First-principles data

ZrReSe4 (space group P-6m2) | PBE+D3(BJ) | D_calc 7.478 g/cm^3 | mean nearest-neighbor separation 2.604 Å | length of lattice vector a 3.507 Å | lattice parameter c 12.37 Å | mean distance between the zirconium site and the 6 closest atoms 2.667 Å
ordered Mg0.25Cd0.75Te (space group P3m1) | PBE0@PBE | calculated lowest direct bandgap 2.283 eV
Cu2La (space group P6/mmm) | LDA (remark: without LO-TO splitting) | highest Γ-point phonon frequency 199 cm⁻¹
Sn2CSi5 (space group Cmm2) | PBE | mean atomic volume 20.8 Å3/atom
Au3RbSe2 (space group P-3m1) | revPBE | calculated bandgap energy 1.97 eV
TiGeSiO6 (space group P2), -3% strain applied along the [010] axis | HSE06 | calculated bandgap energy 6.08 eV
Bi2SbTe3 (space group P-3m1) | r2SCAN (remark: doubtful) | N(E) within ~0.2 eV of EF 0.604 states/eV per atom
NiMn (space group Amm2), at 10 GPa | rev-vdW-DF2 | net spin moment 0.00 Bohr magnetons per atom
ordered Hf0.5Zr0.5O2 (space group Pmmn) | AM05 | calculated lowest direct bandgap 4.138 eV
Ag (space group Fm-3m) | rSCAN | N(E) within ~0.2 eV of EF 0.251 states/eV per atom | ⟨vF⟩ 14.89 10⁵ m/s
NbScH2 (space group Pmmm), +1.6% strain applied along the [100] axis | MACE-MPA-0 (machine-learned potential) | elastic strain energy 1.060 meV per atom | applied uniaxial stress (σ > 0 for tension) 1.799 GPa
Si3C (space group P3m1), at p = 6 GPa | PBEsol | N(E) within ~0.4 eV of EF 0.295 states/eV per atom
Pb4AuRh (space group I422), +1.6% strain applied along the [110] axis | PBE | mean atomic volume 25.2 Å3/atom
ordered W0.75Mo0.25Se2 (space group Pmm2) | HSE06@PBE | calculated lowest direct bandgap 1.545 eV
AlIn4SbAs4 (space group Cm) | SevenNet-l3i5 (machine-learned potential) | elastic Debye temperature θD 219.7 K
GeZrO4 (space group P21/m) | HSE06@PBE | calculated lowest direct bandgap 5.759 eV
Sn2Ge3Si7 (space group Cm) | r2SCAN | enthalpy of formation 0.12 eV/atom
Ir3Nb (space group Pm-3m), at p = 7.5 GPa | PET-OMat-S (machine-learned potential) | longitudinal sound velocity vl (polycrystalline) 5.735 km/s | polycrystalline transverse sound velocity 3.329 km/s | elastic Debye temperature θD 447.9 K
SnNiAg2 (space group Pm), (001) in-plane biaxial strain of +2.25% | PBEsol | first-shell Sn bond distance (max.) 3.060 Å | relative change in the (001) interplanar spacing -2.528 %
GeSiCSn (space group P3m1), +2.4% biaxial strain in the (0001) plane, other dimensions held | r2SCAN | elastic strain energy 16.32 meV per atom | average in-plane stress (σxx + σyy)/2 (tensile > 0) 5.516 GPa
TaZrC (space group P3m1) | r2SCAN | mean atomic volume 15.3 Å3/atom
RuPt2Ni (space group P4/mmm), -3.6% uniaxial strain along [110], other dimensions held | PET-OMAD-S (machine-learned potential) (remark: without LO-TO splitting) | highest Γ-point phonon frequency 246 cm⁻¹
GeBi3SbSe7 (space group P3m1) | rev-vdW-DF2 | enthalpy of formation -0.35 eV/atom
δ-tantalum mononitride (space group Fm-3m) | PW91 | compression modulus 332 GPa; vs lab value: TaN (phase not stated): bulk modulus = 288 GPa